At the G0W0@ωB97X-D3(BJ)//ωB97X-D3(BJ) level, gaseous SiHFI (name: fluoroiodosilyl radical) (remark: not checked against measurements) shows a binding energy of occupied level 1, counted from the highest, with levels of like energy grouped of 9.0 eV, a binding energy of occupied level 2, counted from the highest, with levels of like energy grouped of 10.5 eV, a binding energy of occupied level 3, counted from the highest, with levels of like energy grouped of 10.9 eV, a binding energy of occupied level 4, counted from the highest, with levels of like energy grouped of 12.1 eV, a binding energy of occupied level 5, counted from the highest, with levels of like energy grouped of 12.6 eV and a binding energy of occupied level 6, counted from the highest, with levels of like energy grouped of 15.1 eV.
At the G0W0@ωB97X-D3(BJ)//ωB97X-D3(BJ) level, gaseous SiMe4 (name: tetramethylsilane) shows a binding energy of occupied level 1, counted from the highest, with levels of like energy grouped of 10.8 eV, a binding energy of occupied level 2, counted from the highest, with levels of like energy grouped of 13.5 eV, a binding energy of occupied level 3, counted from the highest, with levels of like energy grouped of 14.1 eV, a binding energy of occupied level 4, counted from the highest, with levels of like energy grouped of 14.5 eV and a binding energy of occupied level 5, counted from the highest, with levels of like energy grouped of 15.6 eV.
At the G0W0@ωB97X-D3(BJ)//ωB97X-D3(BJ) level, gaseous Mo(O)H (name: hydridooxomolybdenum) (remark: not checked against measurements) shows a binding energy of occupied level 1, counted from the highest, with levels of like energy grouped of 8.0 eV, a binding energy of occupied level 2, counted from the highest, with levels of like energy grouped of 9.4 eV, a binding energy of occupied level 3, counted from the highest, with levels of like energy grouped of 9.9 eV, a binding energy of occupied level 4, counted from the highest, with levels of like energy grouped of 11.0 eV, a binding energy of occupied level 5, counted from the highest, with levels of like energy grouped of 11.4 eV and a binding energy of occupied level 6, counted from the highest, with levels of like energy grouped of 13.2 eV.
At the G0W0@ωB97X-D3(BJ)//ωB97X-D3(BJ) level, gaseous GeMe2(tBu) (name: (tert-butyl)dimethylgermanium) (remark: not checked against measurements) shows a binding energy of occupied level 1, counted from the highest, with levels of like energy grouped of 7.3 eV, a binding energy of occupied level 2, counted from the highest, with levels of like energy grouped of 9.3 eV, a binding energy of occupied level 3, counted from the highest, with levels of like energy grouped of 9.6 eV, a binding energy of occupied level 4, counted from the highest, with levels of like energy grouped of 10.4 eV, a binding energy of occupied level 5, counted from the highest, with levels of like energy grouped of 10.6 eV and a binding energy of occupied level 6, counted from the highest, with levels of like energy grouped of 11.8 eV.
According to G0W0@ωB97X-D3(BJ)//ωB97X-D3(BJ), gaseous CH3I (name: iodomethane) has a binding energy of occupied level 1, counted from the highest, with levels of like energy grouped of 9.7 eV, a binding energy of occupied level 2, counted from the highest, with levels of like energy grouped of 12.5 eV and a binding energy of occupied level 3, counted from the highest, with levels of like energy grouped of 15.4 eV.
At the G0W0@ωB97X-D3(BJ)//ωB97X-D3(BJ) level, gaseous NbCl5(PMe3) (name: pentachloro(trimethylphosphine)niobium) (remark: not checked against measurements) shows a binding energy of occupied level 1, counted from the highest, with levels of like energy grouped of 9.8 eV, a binding energy of occupied level 2, counted from the highest, with levels of like energy grouped of 10.4 eV, a binding energy of occupied level 3, counted from the highest, with levels of like energy grouped of 11.1 eV, a binding energy of occupied level 4, counted from the highest, with levels of like energy grouped of 12.3 eV, a binding energy of occupied level 5, counted from the highest, with levels of like energy grouped of 12.7 eV and a binding energy of occupied level 6, counted from the highest, with levels of like energy grouped of 13.0 eV.
According to G0W0@ωB97X-D3(BJ)//ωB97X-D3(BJ), gaseous Fe(CO)2(NO)2 (name: dicarbonyldinitrosyliron) (remark: not checked against measurements; spin-contaminated) has a binding energy of occupied level 1, counted from the highest, with levels of like energy grouped of 8.2 eV, a binding energy of occupied level 2, counted from the highest, with levels of like energy grouped of 8.6 eV, a binding energy of occupied level 3, counted from the highest, with levels of like energy grouped of 8.7 eV, a binding energy of occupied level 4, counted from the highest, with levels of like energy grouped of 8.9 eV, a binding energy of occupied level 5, counted from the highest, with levels of like energy grouped of 9.3 eV and a binding energy of occupied level 6, counted from the highest, with levels of like energy grouped of 9.3 eV.
At the G0W0@ωB97X-D3(BJ)//ωB97X-D3(BJ) level, gaseous SiH(OEt) (name: ethoxohydridosilicon) shows a binding energy of occupied level 1, counted from the highest, with levels of like energy grouped of 9.0 eV, a binding energy of occupied level 2, counted from the highest, with levels of like energy grouped of 11.7 eV, a binding energy of occupied level 3, counted from the highest, with levels of like energy grouped of 13.5 eV, a binding energy of occupied level 4, counted from the highest, with levels of like energy grouped of 13.9 eV, a binding energy of occupied level 5, counted from the highest, with levels of like energy grouped of 14.9 eV and a binding energy of occupied level 6, counted from the highest, with levels of like energy grouped of 15.0 eV.
At the G0W0@ωB97X-D3(BJ)//ωB97X-D3(BJ) level, gaseous Ge(OH) (name: hydroxogermanium) (remark: not checked against measurements) shows a binding energy of occupied level 1, counted from the highest, with levels of like energy grouped of 7.1 eV, a binding energy of occupied level 2, counted from the highest, with levels of like energy grouped of 11.3 eV, a binding energy of occupied level 3, counted from the highest, with levels of like energy grouped of 11.9 eV, a binding energy of occupied level 4, counted from the highest, with levels of like energy grouped of 12.3 eV, a binding energy of occupied level 5, counted from the highest, with levels of like energy grouped of 14.2 eV and a binding energy of occupied level 6, counted from the highest, with levels of like energy grouped of 14.8 eV.
At the G0W0@ωB97X-D3(BJ)//ωB97X-D3(BJ) level, gaseous MoO2Cl2(OMe2) (name: dichloro(dimethyl ether)dioxomolybdenum) (remark: not checked against measurements) shows a binding energy of occupied level 1, counted from the highest, with levels of like energy grouped of 11.3 eV, a binding energy of occupied level 2, counted from the highest, with levels of like energy grouped of 11.6 eV, a binding energy of occupied level 3, counted from the highest, with levels of like energy grouped of 11.6 eV, a binding energy of occupied level 4, counted from the highest, with levels of like energy grouped of 11.8 eV, a binding energy of occupied level 5, counted from the highest, with levels of like energy grouped of 12.0 eV and a binding energy of occupied level 6, counted from the highest, with levels of like energy grouped of 12.6 eV.
According to G0W0@ωB97X-D3(BJ)//ωB97X-D3(BJ), gaseous HfCp2(OH)2 (name: bis(cyclopentadienyl)dihydroxohafnium) (remark: not checked against measurements) has a binding energy of occupied level 1, counted from the highest, with levels of like energy grouped of 8.4 eV, a binding energy of occupied level 2, counted from the highest, with levels of like energy grouped of 8.9 eV, a binding energy of occupied level 3, counted from the highest, with levels of like energy grouped of 9.5 eV, a binding energy of occupied level 4, counted from the highest, with levels of like energy grouped of 10.4 eV, a binding energy of occupied level 5, counted from the highest, with levels of like energy grouped of 11.2 eV and a binding energy of occupied level 6, counted from the highest, with levels of like energy grouped of 13.0 eV.
At the G0W0@ωB97X-D3(BJ)//ωB97X-D3(BJ) level, gaseous MnF3 (name: manganese trifluoride) (remark: not checked against measurements) shows a binding energy of occupied level 1, counted from the highest, with levels of like energy grouped of 12.8 eV, a binding energy of occupied level 2, counted from the highest, with levels of like energy grouped of 13.5 eV, a binding energy of occupied level 3, counted from the highest, with levels of like energy grouped of 13.9 eV, a binding energy of occupied level 4, counted from the highest, with levels of like energy grouped of 14.1 eV, a binding energy of occupied level 5, counted from the highest, with levels of like energy grouped of 14.7 eV and a binding energy of occupied level 6, counted from the highest, with levels of like energy grouped of 15.2 eV.
According to G0W0@ωB97X-D3(BJ)//ωB97X-D3(BJ), gaseous Te(NHMe)2 (name: bis(methylamido)tellurium) has a binding energy of occupied level 1, counted from the highest, with levels of like energy grouped of 8.0 eV.